Calculated properties

| Formula | Space group | System | Functional | Result |
|---|---|---|---|---|
| rutile MgF2 | P42/mnm | (110) surface, 9.8 Å film | AM05 | surface energy 0.69 J/m2 |
| Sc5Si3 | No. 193 | Bi(Sc) defect (8-fold site), with 3.33% bismuth | r2SCAN meta-GGA | lattice constant a 7.931 Å; lattice constant c 5.813 Å; mean distance from the doped site to its 8 nearest neighbours 2.947 Å; change in volume per atom 0.758 % |
| La2PtPd2 | No. 71 | - | HSEsol | computed band gap 0.00 eV |
| Fe2Au4Pd3 | C2/m | - | r2SCAN meta-GGA | density 14.43 g/cm³; mean distance to the nearest neighbour 2.740 Å; lattice constant a 8.985 Å; lattice constant b 3.910 Å; lattice constant c 8.438 Å; β of the conventional cell 108.8 ° |